## gas-phase proton-transfer reaction Ta(CH3)3Cl2 + CH3SH → Ta(CH3S)(CH3)3Cl + HCl
PBE0-D3(BJ)//ωB97X-D3(BJ) results
remark: the same calculation in ωB97M-V missed its lab check on activation energies
enthalpy of the singlet transition state relative to the separated reactants at 298 K: 64.6 kJ/mol

## vapor-phase protolysis CpRh(CH2=CH2)2 + CH3SH → Rh(C2H4)2(CH3S) + CpH
r2SCAN-D4//ωB97X-D3(BJ) results
remark: the same calculation in ωB97M-V missed its lab check on activation energies; the saddle lies below the separated products; part of the path wasn't followed, so the barrier may be higher
enthalpy of the singlet transition state relative to the separated reactants at 298 K: 74.6 kJ/mol

## gas-phase ligand-exchange reaction TaHCl4 + SiH4 → TaH2Cl3 + SiH3Cl
PW6B95-D3(BJ)//ωB97X-D3(BJ) results
remark: not checked against measurements
enthalpy of the singlet transition state relative to the separated reactants at 298 K: 81.7 kJ/mol

## gas-phase addition Mo((CH3)3CN)2Cl2 + Si2H6 → Mo(SiH3NC(CH3)3)((CH3)3CN)(SiH3)Cl2
PW6B95-D3(BJ)//ωB97X-D3(BJ) results
remark: not checked against measurements
enthalpy of the singlet transition state relative to the separated reactants at 298 K: 89.8 kJ/mol

## the gas-phase ligand exchange PtH(CH3)(cod) + BH3 → PtH2(cod) + BH2CH3, cod: 1,5-cyclooctadiene
ωB97M-V//ωB97X-D3(BJ) results
remark: not checked against measurements
enthalpy of the singlet transition state relative to the separated reactants at 298 K: -20.8 kJ/mol

## homogeneous gas reaction Nb(CH3O)5 + O → Nb(CH3O)4(HCHO) + OH (abstraction by O)
PBE0-D3(BJ)//ωB97X-D3(BJ) results
remark: the same calculation in ωB97M-V missed its lab check on activation energies
298 K activation enthalpy for the triplet channel measured from the separated-reactant asymptote: -42.7 kJ/mol

## the gas-phase ligand exchange Rh(C2H4)2(acac) + SiH2Cl2 → Rh(C2H4)2Cl + SiH2ClOC(CH3)(CHC(CH3)(O)), acac: acetylacetonate
PBE0-D3(BJ)//ωB97X-D3(BJ) results
remark: not checked against measurements; the saddle lies below the separated products
enthalpy of the singlet transition state relative to the separated reactants at 298 K: 58.4 kJ/mol

## gas-phase proton-transfer reaction Ta(CH3O)3Cl2 + CH3OH → Ta(CH3O)4Cl + HCl
ωB97M-V//ωB97X-D3(BJ) results
remark: this method missed its lab check on activation energies; the saddle lies below the separated products
enthalpy of the singlet transition state relative to the separated reactants at 298 K: -7.9 kJ/mol